The reaction GaCl3 → GaCl2* + Cl* at a full inhibitor layer of (dimethylamino)trimethylsilane (bound by SiMe3(NMe2) → SiC5H14N* + ½ H2; 2.0 per nm²) on pristine Mo(110) (1.54 nm² cell) was studied in r²SCAN+rVV10 (remark: not checked against measurements; a lower path may exist; the inhibitors move aside, over an unknown barrier; the top may be a constrained point on the way into the layer), where its transition-state energy (relative to the separated reactants) equals -0.21 eV.
Within ωB97M-V//ωB97X-D3(BJ), gaseous GeCl3(NMe3) (name: trichloro(trimethylamine)germanium) (remark: not checked against measurements) is found to have an adiabatic ionization energy of 5.87 eV.
The reaction HfCp(OMe)3 → C8H13HfO3* + H* (by C-H scission; HfCp(OMe)3 = (cyclopentadienyl)trimethoxohafnium) on pristine Ru(0001) (1.01 nm² cell) was studied in optB88-vdW//r²SCAN+rVV10 (remark: not checked against measurements), where its reaction energy (from the separated reactants to the adsorbed products) equals -2.36 eV.
a slab model of the monoclinic Hf0.5Zr0.5O2 (010) surface (P21/c, free-standing, 6 cation layers) (Hf and Zr in alternate planes, with 1 × (3 O replaced by 2 N) on each face per 27 Å² cell) was studied in one-shot HSE06 on r²SCAN+rVV10 orbitals and geometries (remark: not checked against measurements; the k-mesh can miss a band edge), where its electron affinity (from the bulk band edge, face with the higher vacuum level) equals 3.48 eV and its electron affinity (from the bulk band edge, face with the lower vacuum level) equals 1.40 eV.
an α-In2Se3-type monolayer of Ga2S3 in its polar form (the polar form is taken with its fourfold metal below and sixfold above, in an applied vertical field D/ε0, positive upward, atoms held fixed, steps are vacuum above minus below, without the applied field's own drop) was studied in r²SCAN+rVV10 (remark: not checked against measurements), where its electrostatic potential step at -2 V/nm equals -3070.0 mV, its electrostatic potential step at -1 V/nm equals -2333.2 mV, its electrostatic potential step at -0.4 V/nm equals -1891.1 mV, its electrostatic potential step at 0 V/nm equals -1596.5 mV, its electrostatic potential step at 0.4 V/nm equals -1302.2 mV and its electrostatic potential step at 1 V/nm equals -858.8 mV.
the cleavage of the Si–O bond by HF in water for the SiF3-OSi(OH)F2 cluster model of SiO2 (3 further explicit waters, etchant at 1 mol/L, associative path) was studied in ωB97M-V/SMD//B3LYP-D4 (remark: this method missed its lab check), where its Gibbs energy of the reactant complex relative to the separated reactants (25 °C) equals 15.5 kJ/mol, its Gibbs energy of the first transition state relative to the separated reactants (Si-F forms and H transfer, 25 °C) equals 20.8 kJ/mol, its Gibbs energy of the first intermediate relative to the separated reactants (adduct, 25 °C) equals -12.1 kJ/mol, its Gibbs energy of the second transition state relative to the separated reactants (Si-O forms, 25 °C) equals 6.5 kJ/mol, its Gibbs energy of the second intermediate relative to the separated reactants (adduct, 25 °C) equals 3.5 kJ/mol and its Gibbs energy of the third intermediate relative to the separated reactants (adduct, 25 °C) equals -9.3 kJ/mol.
Re at the Si position (ReSi) in beta-silicon nitride (net spin 0 μB at charge -1 and 1 μB at charge -2, in a metastable form at charge -1) was studied in hybrid DFT (HSE06) (remark: one charge is never the lowest (negative U); from an extrapolated curve; such barriers missed their lab check, and real ones can be far lower), where its classical capture barrier from the configuration-coordinate curves (hole capture at charge -2) equals 1.04 eV.
the reaction TiCpCl3(g) + 4 Al(CH3)3(g) + 13/2 H2(g) → Al3Ti(s) + AlCl3(g) + CpH(g) + 12 CH4(g) was studied in optB88-vdW//rev-vdW-DF2 (remark: this method missed its lab check, putting depositions too far uphill), where its electronic reaction energy equals -7.11 eV, its reaction free energy with each gas at 1 bar (200 °C) equals -6.47 eV, its reaction free energy with each gas at 1 bar (300 °C) equals -6.55 eV and its reaction free energy with each gas at 1 bar (400 °C) equals -6.58 eV.
Within HSE06 + Boltzmann transport with a constant mean free path, Ba3Ga2Al3 intermetallic [P6_3/mmc] (r2SCAN structure) (remark: the same calculation in r2SCAN missed its lab check) is found to have an apparent carrier density from the size of the mean Hall coefficient at 295 K of 0.678 ×10²² cm⁻³ and a Hall mobility at 295 K per nm of mean free path of 3.02 cm²/(V s).
The reaction Mo(CO)6 → Mo(CO)5* + CO* at a full inhibitor layer of hexanethiol (bound by HexSH → C6H13S* + ½ H2; 6.1 per nm²) on pristine W(110) (1.48 nm² cell, gas at 10 Pa) was studied in transition-state theory on r²SCAN+rVV10 (remark: not checked against measurements; from a constrained structure, not a true saddle; other bonds change too; the final products' energy is unknown; the inhibitors move aside, over an unknown barrier; the top may be a constrained point on the way into the layer; with estimated vibrations), where its log10 of the net rate per site in s⁻¹, ignoring competing reactions (150 °C) equals -31.5, its log10 of the net rate per site in s⁻¹, ignoring competing reactions (250 °C) equals -26.0 and its log10 of the net rate per site in s⁻¹, ignoring competing reactions (350 °C) equals -22.2.
Within transition-state theory on HSE06-D3(BJ)//r²SCAN+rVV10 with a CCSD(T) cluster correction, the etch step (*O)2SiF2 + NH3(g) → (*O)SiF2(NH2) + *OH (NH3 breaking the Si-O back bond; once the site has reacted with 1 HF) on α-cristobalite SiO2(101) surface with 4.9 single silanols/nm² (1.63 nm² cell) (remark: r2SCAN+rVV10 missed its lab check on barriers) is found to have a log10 of the rate of crossing the barrier in s⁻¹ (from the gas at 1 Torr, per free site, 25 °C) of -15.0, a log10 of the rate of crossing the barrier in s⁻¹ (from the gas at 1 Torr, per free site, 250 °C) of -7.8, a log10 of the rate of crossing the barrier in s⁻¹ (from the gas at 1 Torr, per free site, 600 °C) of -3.8, a log10 of the rate constant of crossing the barrier in s⁻¹ (from the adsorbed state, 25 °C) of -15.0, a log10 of the rate constant of crossing the barrier in s⁻¹ (from the adsorbed state, 250 °C) of -3.5 and a log10 of the rate constant of crossing the barrier in s⁻¹ (from the adsorbed state, 600 °C) of 2.7.
the aqueous equilibrium [WO3(OH)]⁻ + C3H4O4 ⇌ [WO2(C3H2O4)(OH)(H2O)]⁻ (ligand, in any protonation state: malonate) was studied in DLPNO-CCSD(T)/CBS//B3LYP-D4 plus ωB97M-V/SMD solvation with no outer waters (remark: not checked against measurements, and ωB97M-V/SMD's mean absolute error on binding constants is 8.1 log units), where its log10 of the equilibrium constant at 25 °C equals 3.2.
An F atom (bonded to W, and to Hf of the surface; one of 2 alike) of intact adsorbed WF6 on bare monoclinic-phase HfO2 (-111) substrate (coverage 0.76 per nm²) was studied in r²SCAN ΔSCF on r²SCAN+rVV10 geometries (remark: not checked against measurements; at best metastable, as a reacted form is lower), where its core-level F 1s binding-energy shift (relative to F bonded to W in gaseous WF6) equals -3.14 eV, its initial-state part of the F 1s shift (relative to F bonded to W in gaseous WF6) equals -1.90 eV and its final-state (screening) part of the F 1s shift (relative to F bonded to W in gaseous WF6) equals -1.24 eV.
Within ωB97M-V//ωB97X-D3(BJ), TaCl5(CO)⁺ → CO⁺ + TaCl5 (gas phase) (remark: not checked against measurements) is found to have a dissociation energy at 0 K of 4.51 eV.
Within transition-state theory on optB88-vdW//r²SCAN+rVV10, the reaction C2H5O* → C2H4O + H* at a full inhibitor layer of ethanol (bound by EtOH → C2H5O* + ½ H2; 4.2 per nm²) on pristine Pt(111) (1.67 nm² cell) (remark: r2SCAN+rVV10 missed its lab check on layers' densities and losses; other bonds change too; the loss may only thin the layer) is found to have a log10 of the net rate per site in s⁻¹, ignoring competing reactions (150 °C) of 1.4, a log10 of the net rate per site in s⁻¹, ignoring competing reactions (250 °C) of 4.6, a log10 of the net rate per site in s⁻¹, ignoring competing reactions (350 °C) of 6.7 and a log10 of the net rate per site in s⁻¹, ignoring competing reactions (450 °C) of 7.9.
Within r²SCAN+rVV10//rev-vdW-DF2, the reaction Ti(N(CH3)2)* + H* → Ti* + HN(CH3)2* on N/Ti-terminated TiN(100) (remark: the same calculation in rev-vdW-DF2 missed its lab check; the saddle is only one stage's, and another may be higher; DFT didn't follow the whole path) is found to have an activation barrier from the separately adsorbed reactants of 1.59 eV.
Within transition-state theory on r²SCAN+rVV10, PH3 adsorbed on Si(110), with one H on each top Si atom (1.25 nm² cell, gas at 10 Pa) (remark: not checked against measurements) is found to have a log10 of the equilibrium fractional coverage by the intact molecule, ignoring reactions (250 °C) of -8.5.
Within r²SCAN+rVV10 with HSE06 band edges, C in an interstitial position (C_i) in 2H-tungsten diselenide (with the pure elements as reservoirs) (remark: a lower state may be missing; not checked against measurements) is found to have a formation energy with Fermi level in mid gap of 3.51 eV and a most stable charge with Fermi level in mid gap of -1 e.
A Si dangling bond (backed by three Si, a model of the Pb1 centre) with added SH near the interface of (001) silicon with a Si4O5N2 overlayer (1.1 Å into the Si from interface 2) was studied in DFT (r2SCAN) (remark: one site in one model; this method missed its lab check), where its S-H bond length (charge state 0) equals 1.336 Å, its harmonic S-H stretch wavenumber (charge state 0) equals 2702 cm-1, its anharmonic S-H stretch wavenumber (charge state 0) equals 2594 cm-1, its harmonic S-D stretch wavenumber (charge state 0) equals 1940 cm-1 and its anharmonic S-D stretch wavenumber (charge state 0) equals 1885 cm-1.
Within scalar-relativistic r²SCAN, an isolated system of one neutral neon atom and one neutral gold atom (lowest electronic state found, spin-unrestricted) is found to have an expectation value of S² (0.6 Å apart) of 0.75, an expectation value of S² (0.7 Å apart) of 0.95, an expectation value of S² (0.8 Å apart) of 0.76, an expectation value of S² (0.9 Å apart) of 0.76, an expectation value of S² (1 Å apart) of 0.76 and an expectation value of S² (1.1 Å apart) of 0.75.
polar o-phase (Pca21) ZrO2 containing uncompensated O vacancies at a site concentration of 4.69% (stress-free, Zr32O61 cell) was studied in r²SCAN+rVV10 (remark: not checked against measurements), where its lattice constant a equals 5.268 Å, its lattice constant b equals 5.064 Å and its lattice constant c equals 5.052 Å.
F at the O position adjacent to an O monovacancy (FO–VO) in m-zirconium dioxide (charge 0, spin 1/2, on the O site with 4 Zr at a mean 2.21 Å and the O site with 3 Zr at a mean 2.09 Å, about C1 symmetry, nucleus: Zr with 6 O at 2.06 to 2.26 Å, 3.34 Å from the atom with the most spin) was studied in DD-PBE0 on HSE06 geometries, where its net spin on the atom (in its Voronoi cell) equals 0.079 electrons.
Within DFT-PBEsol, wurtzite AlN with Ca on 16.7% of the cation sites and Ti on 16.7% of the cation sites ((0001) film at +1% biaxial strain, one quasi-random Al32Ca8Ti8N48 cell) (remark: the same calculation in r2SCAN+rVV10 missed its lab check) is found to have an optical permittivity perpendicular to c of 5.68 and an optical permittivity along c of 5.94.
Within harmonic transition-state theory on rev-vdW-DF2, the reaction Mo((CH3)3CN)2(N(CH3)2)2(NH)* + H* → Mo((CH3)3CN)2(N(CH3)2)(NH)* + HN(CH3)2* on Mo/N-terminated β-Mo2N(001) (remark: this method missed its lab check on barriers; the program warned about an electronic state) is found to have a log10 of the backward rate constant in s⁻¹ (300 °C, per site at unit coverages) of -13.9.
Within HSE06 (relaxed in HSE06), a single H substituting for one O in amorphous In–Ga oxide of composition In:Ga = 2:1 (remark: a learned potential made the glass; not checked against measurements; the RPA puts such levels lower in energy; leaves out sites that trap nothing; some of its traps are shallow in r2SCAN, and may ionise in a larger cell) is found to have a standard deviation over sites of the transition level (+1/-1) of 0.25 eV and a standard deviation over sites of the transition level (+1/-1, after any downhill hop at each charge) of 0.26 eV.
The reaction O-H* + Ru(EtCp)2 → O-Ru(EtCp)* + EtCpH (Ru(EtCp)2 = bis(ethylcyclopentadienyl)ruthenium) at a full inhibitor layer of (dimethylamino)trimethylsilane (bound by SiMe3(NMe2) + H* → SiC3H9* + C2H7N; 2.7 per nm²), less one molecule per cell, on amorphous WO3 with 4.1 × 10¹⁴ OH/cm² (model of W native oxide) (1.46 nm² cell) was studied in rev-vdW-DF2//r²SCAN+rVV10 (remark: not checked against measurements; one patch of a glass that a learned potential made), where its reaction energy (from the separated reactants to the adsorbed products) equals 1.93 eV and its reaction energy (from the separated reactants to the separated products) equals 1.82 eV.
Within DFT (r2SCAN), an H atom (neighbours Zn at 1.72 Å (which has 3 O), Zn at 1.83 Å (4 O); nearest O at 2.46 and 2.48 Å) at interstitial H (charge -1; as H on metal; nearest metals Zn at 1.7 Å, Zn at 1.8 Å, Zn at 2.5 Å, Zn at 2.6 Å and Zn at 3.0 Å) in amorphous In-Zn oxide (In:Zn = 1:3) (remark: such values missed their lab check, which had only other elements; a learned potential made the glass; usually not the lowest form at this charge; includes a lasting rearrangement of the glass; the sign means little, as η is near 1) is found to have a quadrupole coupling C_Q of ²H of -0.026 MHz and a field-gradient asymmetry η of 0.90.
Within DFT (r2SCAN), Ag at the Cu(111)/TiN(111) coincidence interface with N-terminated TiN (one solute atom per 0.66 nm², matched at 4:3 surface cells, rotated by 30°, TiN strained by -2.4% and -2.4%) (remark: not checked against measurements; an idealized interface, with no sites tried inside the TiN) is found to have a free-surface segregation energy from a substitutional site in bulk Cu (negative if bound) (solute on the Cu fracture surface) of -0.58 eV.
PtAg3 intermetallic [Pm-3m] was studied in PBEsol + Boltzmann transport (remark: the same calculation in r2SCAN missed its lab check), where its electron mean free path at 295 K, as ρλ over the phonon-limited resistivity equals 35.8 nm and its current-weighted electron mean free path at 295 K equals 39.4 nm.
An In atom (bonded to 5 O; 3.38 Å from the defect) at interstitial H (charge -1; as H on metal; nearest metals Zn at 1.6 Å, Zn at 1.7 Å, In at 3.2 Å, In at 3.4 Å and Zn at 3.4 Å) in reduced-density amorphous InGaZnO4 (ρ = 5.53 g cm⁻³) was studied in DFT (r2SCAN) (remark: such values missed their lab check, which had only other elements; a learned potential made the glass; usually not the lowest form at this charge), where its quadrupole coupling C_Q of ¹¹⁵In equals 295 MHz and its field-gradient asymmetry η equals 0.82.
A Ga atom (neighbours O at 1.83, 1.84 and 1.85 Å; H at 1.61 Å; nearest metal Ga at 2.91 Å; 1.61 Å from the defect) at an O vacancy holding one H (charge +1; as H on metal; the missing O was bonded to 3 Ga; nearest metals Ga at 1.7 Å, Ga at 1.9 Å, Ga at 2.1 Å, Ga at 3.3 Å and Ga at 3.4 Å) in glassy Ga2O3 was studied in DFT (r2SCAN) (remark: not checked against measurements; a learned potential made the glass; without the cell's charged background, about 0.2 eV higher per unit of positive charge; with the core hole its sign may differ), where its initial-state Ga 1s binding-energy shift (relative to its element's mean in the defect-free film) equals 0.30 eV and its initial-state Ga 1s binding-energy shift (relative to the same atom without the defect) equals 0.04 eV.
Within DFT (r2SCAN), polar orthorhombic (Pca21) HfO2 with Mg on 6.25% of the cation sites and compensating vacancies on 3.12% of the O sites ((111) film at +2% biaxial strain, one quasi-random Hf30Mg2O62 cell, single domain, axis 1 the long one and 3 along the polarization as counted from fluorite) (remark: not checked against measurements) is found to have a piezoelectric constant d33,f of a clamped film (along its normal) of 4.05 pm/V.